trigonal ordered ZnSe₀.₅Te₀.₅ [P3m1, #156], (112̄0) plane strained biaxially by +1.5% | Stillinger-Weber (force field) | ΔE vs. the undeformed cell 4.439 meV/atom | mean in-plane normal stress in the tension-positive convention 1.830 GPa
GeSi3O8 [C2], +1.5% biaxial strain in the (001) plane | DFT (PBE) | ΔE vs. the undeformed cell 0.852 meV/atom | mean in-plane normal stress in the tension-positive convention 0.821 GPa
KNbO3 [Pm-3m], +2.25% biaxial strain in the (001) plane | CHGNet 0.3.0 (machine-learned potential) | ΔE vs. the undeformed cell 15.60 meV/atom | mean in-plane normal stress in the tension-positive convention 8.070 GPa
monoclinic ordered Zn₀.₅Hg₀.₅S₀.₅Te₀.₂₅Se₀.₂₅ [Pm, #6], (001) plane strained biaxially by -1% | Stillinger-Weber (force field) | ΔE vs. the undeformed cell 1.870 meV/atom | mean in-plane normal stress in the tension-positive convention -1.179 GPa
orthorhombic ordered Mg₀.₂Zn₀.₈O [Imm2, #44], +1.2% uniaxial deformation along [010] | PET-MAD-S 1.6 (machine-learned potential) | ΔE vs. the undeformed cell 0.616 meV/atom | uniaxial stress (+ tensile, − compressive) 1.349 GPa
tetragonal Cu₂NiO₃ [P4₂/mmc, #131], -1.2% uniaxial deformation along [110] | PET-MAD-S 1.6 (machine-learned potential) | ΔE vs. the undeformed cell 0.181 meV/atom | uniaxial stress (+ tensile, − compressive) -0.504 GPa
CoWP [Pnma], -0.5% uniaxial strain along [010] | CHGNet 0.3.0 (machine-learned potential) (remark: doubtful: it relaxed to a cell whose proportions differ from the given one's by over 8%) | ΔE vs. the undeformed cell 0.019 meV/atom | uniaxial stress (+ tensile, − compressive) -0.197 GPa
GeBi₂Te₄, two-dimensional crystal, biaxially strained in plane by +3% | DFT (PBE) | ΔE vs. the undeformed cell 11.55 meV/atom | mean in-plane 2D stress (positive = tensile) 2.641 N/m
rhombohedral ordered NiGe₀.₂₅Si₀.₇₅ [R3, #146], (0001) plane strained biaxially by -3% | PET-OMat-S (machine-learned potential) | ΔE vs. the undeformed cell 12.34 meV/atom | mean in-plane normal stress in the tension-positive convention -5.535 GPa
Ba2MnVSb4 [I-4m2], +1.5% biaxial strain in the (001) plane | MACE-MPA-0 (machine-learned potential) (remark: not the ground state) | ΔE vs. the undeformed cell 2.514 meV/atom | mean in-plane normal stress in the tension-positive convention 0.858 GPa
NaH [Fm-3m], -2.25% biaxial strain in the (001) plane, other dimensions held | DFT (PBE) | ΔE vs. the undeformed cell 3.179 meV/atom | mean in-plane normal stress in the tension-positive convention -1.804 GPa
MgHgSe2 [R3m], +1.6% biaxial strain in the (0001) plane, other dimensions held | MACE-MPA-0 (machine-learned potential) | ΔE vs. the undeformed cell 4.488 meV/atom | mean in-plane normal stress in the tension-positive convention 1.494 GPa
orthorhombic TaNb₂CN₂ [Imm2, #44], biaxially strained by +2% in the (010) plane, cell otherwise fixed | PET-OMat-S (machine-learned potential) | ΔE vs. the undeformed cell 17.66 meV/atom | mean in-plane normal stress in the tension-positive convention 11.47 GPa
RbAu [Pm-3m], -3% biaxial strain in the (001) plane | MACE-MPA-0 (machine-learned potential) | ΔE vs. the undeformed cell 4.916 meV/atom | mean in-plane normal stress in the tension-positive convention -0.752 GPa
Ga8Se5S3 [Cm], -1.2% biaxial strain in the (100) plane | PBE+D3(BJ) | ΔE vs. the undeformed cell 2.834 meV/atom | mean in-plane normal stress in the tension-positive convention -1.492 GPa
GaAlAs2 [P3m1], +2% biaxial strain in the (0001) plane | GFN1-xTB (tight binding) | ΔE vs. the undeformed cell 7.218 meV/atom | mean in-plane normal stress in the tension-positive convention 2.417 GPa
tetragonal AgInCr₂O₈ [I4̄, #82], biaxially strained by +1.6% in the (001) plane, cell otherwise fixed | PET-OMAD-S (machine-learned potential) | ΔE vs. the undeformed cell 4.513 meV/atom | mean in-plane normal stress in the tension-positive convention 3.761 GPa
AsTe [Fm-3m], -1% biaxial strain in the (111) plane | PET-OMat-S (machine-learned potential) | ΔE vs. the undeformed cell 0.866 meV/atom | mean in-plane normal stress in the tension-positive convention -0.490 GPa
wurtzite cadmium sulphide [P6₃mc, #186], (0001) plane strained biaxially by +2.4% | PET-MAD-S 1.6+D3(BJ) (machine-learned potential) | ΔE vs. the undeformed cell 7.785 meV/atom | mean in-plane normal stress in the tension-positive convention 2.071 GPa
In2Ga6Se5S3 [P3m1], +1.6% uniaxial strain along [11-20], other dimensions held | SevenNet-0+D3(BJ) (machine-learned potential) | ΔE vs. the undeformed cell 1.525 meV/atom | uniaxial stress (+ tensile, − compressive) 1.206 GPa
tetragonal ordered PbS₀.₆Te₀.₄ [I4/mmm, #139], biaxially strained by +1.5% in the (110) plane, cell otherwise fixed | rev-vdW-DF2 | ΔE vs. the undeformed cell 5.081 meV/atom | mean in-plane normal stress in the tension-positive convention 1.665 GPa
tetragonal ordered MgS₀.₅Se₀.₅ [P4̄m2, #115], -0.5% uniaxial deformation along [110] | WC | ΔE vs. the undeformed cell 0.060 meV/atom | uniaxial stress (+ tensile, − compressive) -0.124 GPa
tetragonal ordered SrZr₀.₅Ti₀.₅O₃ [I4/m, #87], biaxially strained by +3% in the (110) plane, cell otherwise fixed | DFT (PBEsol) | ΔE vs. the undeformed cell 27.40 meV/atom | mean in-plane normal stress in the tension-positive convention 10.95 GPa
MnP-type platinum monogermanide, +1% uniaxial deformation along [010] | PET-OMAD-S (machine-learned potential) | ΔE vs. the undeformed cell 0.376 meV/atom | uniaxial stress (+ tensile, − compressive) 0.791 GPa
tetragonal Mn₃Cu₃ZnAl₅ [P4mm, #99], uniaxial [100] strain of +1.6%, laterally clamped | PET-OMat-S (machine-learned potential) | ΔE vs. the undeformed cell 2.232 meV/atom | uniaxial stress (+ tensile, − compressive) 3.276 GPa
tetragonal MnFeNi₆ [P4/mmm, #123], uniaxial [001] strain of +3%, laterally clamped | SevenNet-0 (machine-learned potential) | ΔE vs. the undeformed cell 6.621 meV/atom | uniaxial stress (+ tensile, − compressive) 6.289 GPa
monoclinic Sn₃Ge₄Te₇ [C2/m, #12], (010) plane strained biaxially by +3% | r2SCAN meta-GGA | ΔE vs. the undeformed cell 13.55 meV/atom | mean in-plane normal stress in the tension-positive convention 2.188 GPa
rhombohedral SnSb₂Se₂Te₂ [R3̄m, #166], (0001) plane strained biaxially by +1.6% | DFT (PBEsol) (remark: doubtful) | ΔE vs. the undeformed cell 2.638 meV/atom
tetragonal PrBiTe₂Cl₂ [P4mm, #99], +1% uniaxial deformation along [110] | PBE+D3(BJ) (remark: doubtful: the cells may be in different spin or electronic states, so their differences needn't come from the stated change) | ΔE vs. the undeformed cell -31.10 meV/atom | uniaxial stress (+ tensile, − compressive) 0.871 GPa
rutile tin dioxide [P4₂/mnm, #136], (110) plane strained biaxially by +1.2% | PET-MAD-S 1.6 (machine-learned potential) | ΔE vs. the undeformed cell 5.409 meV/atom | mean in-plane normal stress in the tension-positive convention 5.919 GPa
hexagonal ordered Ge₀.₅Si₀.₅C [P6̄m2, #187], (0001) plane strained biaxially by +1.5% | DFT-LDA | ΔE vs. the undeformed cell 13.31 meV/atom | mean in-plane normal stress in the tension-positive convention 9.690 GPa
orthorhombic GeZrO₄ [Cmmm, #65], -1% uniaxial deformation along [010] | DFT (PBEsol) | ΔE vs. the undeformed cell 1.798 meV/atom | uniaxial stress (+ tensile, − compressive) -4.799 GPa